With MS2, we obtain for an isolated sheet of NiClBr (parallel bilayer, Cl-on-Ni stacking) a magnetic moment per atom of 0.7 Bohr magnetons per atom. With DFT-PBE, we obtain for FeCo2BSn (space group P4/mmm, #123) a magnetic moment per atom of 0.3 Bohr magnetons per atom. With WC, we obtain for CoNiPtCu3 (space group P3m1, #156) ((1,1) superlattice) a magnetic moment per atom of 0.4 Bohr magnetons per atom. Calculations on MnCrN2F2 (space group Cmm2, #35) ((2,2) superlattice) with DFT-PBEsol yield a magnetic moment per atom of 0.8 Bohr magnetons per atom. With DFT-PBEsol, we obtain for ordered MnAlSi0.5Ge0.5 (space group P4mm, #99) ((1,1) superlattice) a magnetic moment per atom of 0.6 Bohr magnetons per atom. Calculations on GdC (space group Fm-3m, #225) with PW91 yield a magnetic moment per atom of 3.6 Bohr magnetons per atom. Calculations on CoNiAl2 (space group P4/mmm, #123) with DFT-PBE yield a magnetic moment per atom of 0.1 Bohr magnetons per atom. Calculations on TiAu (space group P-6m2) (1 + 1 superlattice) with DFT-PBE yield a magnetic moment per atom of 0.4 Bohr magnetons per atom. Calculations on TiCrN2 (space group P4/mmm, #123) ((3,3) superlattice) with DFT-PBE (remark: not the ground state) yield a magnetic moment per atom of 0.6 Bohr magnetons per atom. With DFT-HSE06, we obtain for an isolated sheet of CoI2 (bilayer, parallel stacking, I above subsurface I) a magnetic moment per atom of 0.3 Bohr magnetons per atom. With DFT-HSE06, we obtain for MgFeS2O8 (space group C2/m) (1 + 1 superlattice) a magnetic moment per atom of 0.3 Bohr magnetons per atom. With r²SCAN+rVV10, we obtain for Mn2FeCoPt2Ni2 (space group P4mm, #99) ((1,1) superlattice) a magnetic moment per atom of 1.8 Bohr magnetons per atom.